Calculated properties

PBEsol with a finer k-mesh on r2SCAN+rVV10 geometries gives a shorted capacitor of polar (Pca21) Hf0.5Zr0.5O2 (001) between Ti-ended TiN(111) electrodes (8 cation planes thick, ordered alloy, rock-salt TiN strained to fit the film, abrupt single-domain model, polarization counted from cubic fluorite, with 1/2 F added for each outermost cation at its top interface, polarized away from the top interface) (remark: the same calculation in HSE06 missed its lab check) a Schottky barrier for electrons Φ_Bn (P away from the contact) of 0.55 eV and a conduction-band offset from the electrode Fermi level (P toward the interface) of 0.32 eV.